- PtNiF$_2$(11$\bar{2}$0) surface (space group R$\bar{3}$m), film 8.4 angstroms in thickness: r²SCAN+rVV10 vacuum work function 4.37 eV
- Sc5GeS5 (space group C2/m), (100) surface, 11.0 Å film: HISS vacuum work function 3.39 eV
- La$_3$InGe(110) surface (space group Fmmm), film 11.6 angstroms in thickness: r²SCAN+D3(BJ)-ATM vacuum work function 3.00 eV
- La$_2$Rh(11$\bar{2}$0) surface (space group R$\bar{3}$m), film 10.6 angstroms in thickness: optPBE-vdW vacuum work function 3.17 eV
- ordered CoGa$_{0.8}$Al$_{0.2}$(110) surface (space group P4/mmm), film 4.0 angstroms in thickness: GGA-PBEsol vacuum work function 4.79 eV
- dihafnium silicide (Hf$_2$Si), (10$\bar{1}$0) slab, thickness of about 12 Å, with substitution of the outermost Hf by Zr: HSE12s vacuum work function 3.73 eV
- Y$_6$CSe$_3$S$_2$(010) surface (space group C2/m), film 17.4 angstroms in thickness: GGA-PBEsol vacuum work function 2.86 eV
- Hf2NbMoC4 (space group R3m), (11-20) surface, 4.8 Å film: HSE vacuum work function 3.85 eV
- BaCaAs2 (space group P-6m2), (11-20) surface, 14.2 Å film: GGA-PBEsol vacuum work function 2.72 eV
- Ba$_3$MgGe$_2$(010) surface (space group Ibam), film 23.0 angstroms in thickness: vdW-DF3-opt2 vacuum work function 2.35 eV
- Ti$_6$C$_2$N(101) surface (space group P4$_2$/mnm), film 8.7 angstroms in thickness: HSE12s vacuum work function 3.33 eV
- LaYInGa(110) surface (space group P4mm), film 7.8 angstroms in thickness: HSE vacuum work function 3.50 eV
- Mg3Y3Zn2Al (space group P-62m), (10-10) surface, 19.7 Å film: HISS vacuum work function 3.20 eV
- La$_3$P$_2$(11$\bar{2}$0) surface (space group R$\bar{3}$m), film 8.3 angstroms in thickness: HSE vacuum work function 2.58 eV
- ScPt$_2$In, (110) slab, thickness of about 7 Å, with substitution of the outermost In by Sn: optB86b-vdW (remark: doubtful) vacuum work function 4.39 eV
- YNiGe$_2$(001) surface (space group Cmcm), film 6.2 angstroms in thickness: DFT-LDA vacuum work function 4.31 eV